Computed values

In3P2As (space group Imm2, no. 44) was studied in PET-MAD-S 1.6 (machine-learned potential), where its Hill shear modulus equals 27.72 GPa, its VRH Young's modulus equals 72.29 GPa, its ν_H equals 0.304, its empirical-model Hv equals 4.185 GPa, its polycrystalline longitudinal sound velocity equals 4.433 km/s and its transverse acoustic velocity v_T in polycrystalline form equals 2.352 km/s.